Within r2SCAN+rVV10, one NH3 molecule in low-density amorphous SiO2 network (lowest-energy interstitial site of one cell, centre 2.45 Å from the nearest pristine host atom, shortest contact with the host N···Si 2.00 Å, static configuration) (remark: the glass is a bond-switching model) is found to have a harmonic wavenumber ν̃ of the highest-frequency guest mode in a rigid glass matrix of 3530 cm^-1, a 2nd highest harmonic vibrational wavenumber of the guest in the rigid glass of 3520 cm^-1, a 3rd highest harmonic eigenfrequency of the guest with the glass immobilised of 3420 cm^-1, a 4th highest harmonic frequency of the guest (host atoms fixed) of 1630 cm^-1, a 5th highest harmonic frequency of the guest (host atoms fixed) of 1630 cm^-1 and a 6th highest harmonic frequency of the guest (host atoms fixed) of 1310 cm^-1.

Within r2SCAN+rVV10, CoCp(CO)2 adsorbed on hydroxylated hexagonal La2O3(0001), with 10.0 OH per nm² (intact molecule, surface coverage 0.83 nm^-2) (remark: one of several forms of this termination; the surface is metastable, as it has a lower form; a bond of the surface opens) is found to have a slab deformation energy of 4.90 eV, a deformation energy of the adsorbate of 2.78 eV, an adsorbate-slab interaction energy, excluding deformation energies of -9.04 eV and a nonlocal dispersion contribution to the adsorption energy of -0.56 eV.